Simulation summary

iPrOH adsorbed on α-cristobalite SiO2(101) with 4.9 single silanols per nm², 0.61 intact molecules per nm²; RPBE-D3//r2SCAN+rVV10 (remark: the same calculation in r2SCAN+rVV10 missed its lab check); adsorption energy, negative when adsorption is favourable -0.77 eV
BuOH adsorbed on bare β-Mo2N(001), 0.69 intact molecules per nm²; vdW-DF2 (remark: the same calculation in r2SCAN+rVV10 missed its lab check; the surface is metastable, as it has a lower form); adsorption energy, negative when adsorption is favourable -1.02 eV
AlH3(N(CH3)3) adsorbed on Al/Ni-terminated NiAl(110) precovered with 6.4 Cl per nm², cell cross-section 0.94 nm^2; rev-vdW-DF2 (remark: this method missed its lab check on clean surfaces; the layer rearranges into a higher form than its reference, and a lower one may exist; the search may have missed a lower arrangement of the layer); surface binding energy of the adsorbate, E_b (negative if bound) -2.66 eV; shift in adsorption energy vs. the clean surface (positive if weaker) -0.72 eV
AlH(CH3)2 adsorbed on Al-terminated RuAl(100) precovered with 22.3 Ru per nm², 1.07 nm² cell; r2SCAN+rVV10//rev-vdW-DF2 (remark: the same calculation in rev-vdW-DF2 missed its lab check on clean surfaces; a bond is so stretched that an adsorbate may be little more than its pieces; the program warned about an electronic state; an adsorbed state may be short-lived; it may split as it lands; the layer is metastable); surface binding energy of the adsorbate, E_b (negative if bound) -4.56 eV; shift in adsorption energy vs. the clean surface (positive if weaker) -2.33 eV
acetylacetone (enol) adsorbed on bare bixbyite In2O3(111), 0.56 intact molecules per nm²; r2SCAN+rVV10 (remark: at best metastable, as a reacted form is lower in r2SCAN+rVV10); adsorption energy, negative when adsorption is favourable -1.83 eV
cyclo[CH2CH2CH2CH2CH2]* on Ru(10-15); optB88-vdW//rev-vdW-DF2 (remark: the same calculation in rev-vdW-DF2 missed its lab check); surface binding energy of the adsorbate, E_b (negative if bound) -0.79 eV; E_f (vs. CH4(g), H2(g)) 2.68 eV
adsorbed PH3 on Si(110):H with every surface Si site bearing one H, 0.80 intact molecules per nm²; ωB97M-V//r2SCAN+rVV10 (remark: not checked against measurements); adsorption energy, negative when adsorption is favourable -0.18 eV
XeF2(ads) on surface-fluorinated wurtzite-structure ZnO(10-10) with 11.9 F per 100 Å², 0.75 intact molecules per nm²; RPBE-D3//r2SCAN+rVV10 (remark: not checked against measurements; the surface is metastable, as it has a lower form; at best metastable, as a reacted form is lower in r2SCAN+rVV10); adsorption energy, negative when adsorption is favourable -0.37 eV
atomic O adsorbed on hydroxylated α-Al2O3(1-102), with 4.1 terminal OH and 4.1 bridging OH per nm², at an adsorbate coverage of 0.82 per square nanometre; RPBE-D3//r2SCAN+rVV10 (remark: not checked against measurements; a bond of the surface opens); adsorption energy, negative when adsorption is favourable -2.47 eV; E_ads (vs. ½ O2) 0.43 eV
SiMe2Cl2 adsorbed on hydroxylated anatase TiO2(001), with 4.7 terminal OH per nm², 0.78 intact molecules per nm²; ωB97M-V//r2SCAN+rVV10 (remark: not checked against measurements; the real surface's reconstruction is left out); adsorption energy, negative when adsorption is favourable -0.86 eV
SiMe3(NMe2) adsorbed on chlorinated monoclinic HfO2(-111), with 2.3 terminal Cl and 6.9 bridging Cl per nm², coverage 0.76 per nm², intact; ωB97M-V//r2SCAN+rVV10 (remark: not checked against measurements); adsorption energy, negative when adsorption is favourable -0.60 eV
MoCl5 on Mo(110) with 5.3 preadsorbed H atoms per nm², cell cross-section 1.12 nm^2; optB88-vdW//rev-vdW-DF2 (remark: the same calculation in rev-vdW-DF2 missed its lab check on clean surfaces; it may split as it lands); surface binding energy of the adsorbate, E_b (negative if bound) -6.26 eV
Hf(OMe)4 adsorbed on 4H-SiC(0001), with one OH on each top Si atom, 1.02 intact molecules per nm²; ωB97M-V//r2SCAN+rVV10 (remark: not checked against measurements; an idealized termination; counts from the monomer, though the vapour can be largely dimers); adsorption energy, negative when adsorption is favourable -1.78 eV
dicobalt hexacarbonyl tert-butylacetylene adsorbed on TiN(111), with a full layer of O in the places of the next N, and H on one O in three, coverage 0.62 per nm², intact; rev-vdW-DF2 (remark: not checked against measurements; an idealized termination); adsorption energy, negative when adsorption is favourable -0.98 eV
atomic Cl on the Si-terminated MoSi2(112) surface (tetragonal phase); optB88-vdW//rev-vdW-DF2 (remark: the same calculation in rev-vdW-DF2 missed its lab check); surface binding energy of the adsorbate, E_b (negative if bound) -3.77 eV; E_f (vs. HCl(g), H2(g)) -1.56 eV
BCl3 adsorbed on fluorinated bixbyite Y2O3(111) with 3.1 bridging F per nm², 0.52 intact molecules per nm²; RPBE-D3//r2SCAN+rVV10 (remark: not checked against measurements); adsorption energy, negative when adsorption is favourable -2.37 eV